PBE0-D3(BJ)/SMD//B3LYP-D4 with 12 explicit outer waters run on aqueous half-reaction [Cu(C3H2O4)2(H2O)]²⁻ + e⁻ ⇌ [Cu(C3H2O4)2(H2O)]³⁻, ligand, in any protonation state: malonate (remark: the method's mean absolute error on like measurements is 0.19 V) finished: standard reduction potential vs SHE = -0.33 V
a collision-limit estimate on ωB97M-V//PBE0-D3(BJ) run on the gas-phase reaction MoCpEt(CO)3 → MoCpEt(CO)2 + CO (remark: not checked against measurements) finished: log10 of an upper bound on the high-pressure rate constant in s⁻¹ (200 °C) = 8.3, log10 of an upper bound on the high-pressure rate constant in s⁻¹ (300 °C) = 10.0, log10 of an upper bound on the high-pressure rate constant in s⁻¹ (400 °C) = 11.2